At the LDA level, neutral As on the Sb site in In4As3Sb (space group P1, #1) (supercell size: 32 atoms, reference: pure elements) (remark: doubtful: it includes the strain energy of another functional's geometry) shows an E_f of -0.1 eV. At the LDA level, neutral Mg on the Zn site in Mg7Zn (space group P-6m2, #187) (in the zinc-rich limit, using a cell of 48 atoms) (remark: doubtful: it includes the strain energy of another functional's geometry) shows an E_f of -0.3 eV. According to PBEsol, a neutral missing Zr atom (next to 3 C and 3 N) in Hf3Zr3C4N2 (space group P-3m1, #164) (supercell size: 36 atoms, reference: pure elements) has an E_f of 7.0 eV. At the HSE06 level, a neutral missing vanadium atom in Zr2Ti2VC5 (space group R-3m, #166) (supercell size: 40 atoms, reference: pure elements) (remark: doubtful: it includes the strain energy of another functional's geometry) shows an E_f of 7.6 eV. According to PBEsol, a neutral native O interstitial in stillwellite-type PbBPO5 (supercell size: 24 atoms, reference: pure elements) has an E_f of 1.4 eV. At the r²SCAN+rVV10 level, a neutral missing Pd atom in TiPdNi4 (space group F-43m, #216) (supercell size: 24 atoms, reference: pure elements) shows an E_f of 2.6 eV. According to r2SCAN, a neutral missing Nb atom in Ti4NbN4 (space group I4/m, #87) (supercell size: 36 atoms, reference: pure elements) has an E_f of 1.8 eV. According to SevenNet-0 (machine-learned potential), a neutral Ti vacancy (6-fold site) in BaTi2AlO6 (space group Cm) (30-atom cell, from the pure elements) (remark: doubtful: the cell, or its vacuum, may be too small for this result) has an E_f of 4.4 eV. According to SevenNet-0 (machine-learned potential), a neutral missing B atom (site 2 of 2) in CaCr2B6 (space group Immm, #71) (supercell size: 27 atoms, reference: pure elements) has an E_f of 2.0 eV. According to HSE06, a neutral missing Ag atom (site 4 of 7) in Ag14GaSn (space group Amm2, #38) (supercell size: 32 atoms, reference: pure elements) (remark: doubtful: it includes the strain energy of another functional's geometry) has an E_f of 0.7 eV. According to MACE-MPA-0 (machine-learned potential), neutral Pt on the Al site (11-fold site) in Co2PtCu4Al3 (space group P3m1, #156) (supercell size: 30 atoms, reference: pure elements) has an E_f of -0.5 eV. According to optB88-vdW, a neutral native Hf interstitial in Hf2SeTe3 (space group P-3m1, #164) (supercell size: 36 atoms, reference: pure elements) (remark: doubtful: it includes the strain energy of another functional's geometry) has an E_f of 0.0 eV. At the PBEsol level, a neutral missing Hf atom in hafnon (HfSiO4) (supercell size: 36 atoms, reference: pure elements) (remark: doubtful) shows an E_f of 19.1 eV. According to r²SCAN+rVV10, a neutral Co-on-Ge antisite in LaCoIrGe2 (space group I-4m2) (25-atom cell, from the pure elements) (remark: doubtful) has an E_f of 1.7 eV. At the LDA level, a neutral Zn vacancy (site 2 of 3) in Cd5Zn3Se8 (space group Cm) (32-atom cell, from the pure elements) (remark: doubtful: it includes the strain energy of another functional's geometry) shows an E_f of 3.2 eV. At the HSE06 level, a neutral missing Al atom (site 2 of 3) in InAl5P6 (space group C222, #21) (supercell size: 24 atoms, reference: pure elements) (remark: doubtful: it includes the strain energy of another functional's geometry) shows an E_f of 4.6 eV. According to rVV10, a neutral S vacancy (site 3 of 3) in HfPt3S3Se5 (space group Cm) (24-atom cell, from the pure elements) (remark: doubtful: it relaxed to a cell whose proportions differ from the given one's by over 8%) has an E_f of 1.9 eV. According to r²SCAN+SOC, a neutral Ba-on-Sr antisite in Ba2SrCa (space group P4mm) (32-atom cell, from the pure elements) (remark: doubtful: it includes the strain energy of another functional's geometry) has an E_f of 0.0 eV. According to r²SCAN+D3(BJ)+SOC, a neutral Mg vacancy in MgWPt2 (space group P4/mmm) (32-atom cell, from the pure elements) has an E_f of 1.9 eV. At the r²SCAN+D3(BJ) level, a neutral Li interstitial in LiH2SeI (space group Pmma) (40-atom cell, from the pure elements) (remark: doubtful: it includes the strain energy of another functional's geometry) shows an E_f of -0.5 eV. At the r2SCAN level, a neutral missing O atom (2-fold site) in a sheet of HfMo2O8 (supercell size: 33 atoms, reference: pure elements) shows an E_f of 5.4 eV. According to HSE06, a neutral missing As atom (site 2 of 2) in Ti2As (space group P31m, #157) (in the arsenic-rich limit, using a cell of 54 atoms) (remark: doubtful: it includes the strain energy of another functional's geometry) has an E_f of 3.7 eV. At the PBEsol level, a neutral Zn-on-Pd antisite in SrPdZnGa2 (space group I-4m2) (25-atom cell, from the pure elements) shows an E_f of 0.6 eV. At the HSE06 level, a neutral missing Mg atom (next to 8 Mg, 2 Sc and 2 Zr) in Mg3ScZr2 (space group C2/m, #12) (supercell size: 36 atoms, reference: pure elements) (remark: doubtful: it includes the strain energy of another functional's geometry) shows an E_f of 1.4 eV.